{"formula": "2H-TaSe2", "sg": "P63/mmc", "case": "+0.8% uniaxial strain along [1-100]", "xc": "r2SCAN+D3(BJ)", "calculated E_gap [eV]": 0.00, "measured": "unstrained TaSe2 (2H, P63/mmc): band gap = 0 eV (a metal, no gap)"}
{"formula": "MgCd3SeTe3", "sg": "Amm2", "xc": "PBEsol+D3", "calculated E_gap [eV]": 0.83}
{"formula": "trigonal BeZn2Te3", "sg": "#156", "xc": "evGW@r2SCAN", "calculated E_gap [eV]": 3.08}
{"formula": "cubic ScPtAgIn", "sg": "#216", "xc": "PBEsol", "calculated E_gap [eV]": 0.00}